With r²SCAN, we obtain for La3 N5 S2 Ta2 [I4/mmm, no. 139] (remark: has imaginary modes) an electronic contribution to the dielectric constant of 10.3, an optical refractive index of 3.22, a birefringence δ of 0.458, a reflectivity below the band gap of 0.276, an electronic dipole polarizability of 35.2 Å³ per formula unit and an ω$_{LO}$,max of 979 cm⁻¹.

With HSE06, we obtain for Ba1 F7 V1 [P2$_1$/m, no. 11] an electronic contribution to the dielectric constant of 2.65, an optical refractive index of 1.63, a birefringence δ of 0.056, a reflectivity below the band gap of 0.057 and an electronic dipole polarizability of 10.4 Å³ per formula unit.

Calculations on Ba1 Ca1 Pb1 [Pnma, no. 62] with r²SCAN yield an rms displacement of Ba along the a axis at 298 K of 0.127 angstrom, an rms vibrational amplitude of Ba in the b direction at 298 K of 0.133 angstrom, a Ba c-axis RMS displacement at 298 K of 0.131 angstrom, an rms displacement of Ca along the a axis at 298 K of 0.126 angstrom, an rms vibrational amplitude of Ca in the b direction at 298 K of 0.117 angstrom and a Ca c-axis RMS displacement at 298 K of 0.123 angstrom.

With r²SCAN, we obtain for pseudowollastonite-type SrSiO$_3$ an ω$_{LO}$,max of 1147 cm⁻¹.

Calculations on Hf1 O6 Sn1 Ti1 [P4$_2$nm, no. 102] (at 600 K) with r²SCAN yield a κ$_L$ of 4.1 W/mK, an isotope-pure lattice thermal conductivity (LTC) of 4.1 W/mK, a κ$_{ph}$ with boundary scattering for 100 nm grains of 3.3 W/mK, a lattice thermal diffusivity α$_L$ of 1.3 mm²/s, a ρc_v of 3.27 MJ/(m³ K) and a heat-capacity-weighted anharmonic phonon linewidth as a percentage of frequency of 5.2.

With r²SCAN, we obtain for Ba8 Bi4 O17 [P1, no. 1] a barrier height for polarisation switching, upper bound of 36.7 meV per atom, a potential-well depth of the polar phase (upper limit) of 36.7 meV per atom, an intrinsic coercive field E$_c$ (upper bound) of 23.7 MV/cm and an E$_{nonpolar}$ − E$_{polar}$ of 36.7 meV per atom.

Calculations on Ga2 Sr1 Te4 [Cccm, no. 66] (at 600 K) with r2SCAN+rVV10 yield an a-axis lattice thermal conductivity of 1.4 W/mK, a lattice thermal conductivity κ$_l$ in the b direction of 0.73 W/mK and a κ$_{ph}$ ∥ c of 0.74 W/mK.

With r2SCAN+U and HSE06, we obtain for As2 Ni1 O4 [P4$_2$/mbc, no. 135] a low-frequency dielectric constant of 8.1.